Calculated properties

Within HSE, Rh on Zn's site in wurtzite ZnO (space group P63mc) (charge +2, spin 1/2, about Cs symmetry, nucleus: Rh with 5 O at 1.89 to 2.05 Å, part of the defect and with the most spin) (remark: transition-metal guests' couplings missed their lab check; the orbital term is left out, and may be large) is found to have a ¹⁰³Rh isotropic hyperfine parameter a of 48.7 MHz and an anisotropic ¹⁰³Rh hyperfine constant b (A∥ = a + 2b) of 24.4 MHz.

Within DD-PBE0 on HSE06 geometries, Si-site Rh in β-silicon nitride (charge -1, spin 1, about C1 symmetry, nucleus: Rh with 4 N at 1.91 to 2.05 Å, part of the defect and with the most spin) (remark: transition-metal guests' couplings missed their lab check; the orbital term is left out, and may be large) is found to have a ¹⁰³Rh isotropic hyperfine parameter a of 38.7 MHz and an anisotropic ¹⁰³Rh hyperfine constant b (A∥ = a + 2b) of 17.7 MHz.

Within DD-PBE0 on HSE06 geometries, Ga-site Rh in wurtzite gallium nitride (space group P6_3mc, no. 186) (charge +1, spin 1/2, about C1 symmetry, nucleus: Rh with 4 N at 1.95 to 2.00 Å, part of the defect and with the most spin) (remark: transition-metal guests' couplings missed their lab check; the orbital term is left out, and may be large) is found to have a ¹⁰³Rh isotropic hyperfine parameter a of 37.2 MHz and an anisotropic ¹⁰³Rh hyperfine constant b (A∥ = a + 2b) of 20.9 MHz.

Hf-site Rh in ordered Hf0.5Zr0.5O2 (space group Pc, no. 7) (polar orthorhombic phase, Hf and Zr in alternate (001) planes, charge +1, spin 1, about C1 symmetry, nucleus: Rh with 6 O at 1.80 to 2.07 Å, part of the defect and with the most spin) was studied in DD-PBE0 on HSE06 geometries (remark: transition-metal guests' couplings missed their lab check; the orbital term is left out, and may be large), where its ¹⁰³Rh isotropic hyperfine parameter a equals 36.6 MHz and its anisotropic ¹⁰³Rh hyperfine constant b (A∥ = a + 2b) equals -10.4 MHz.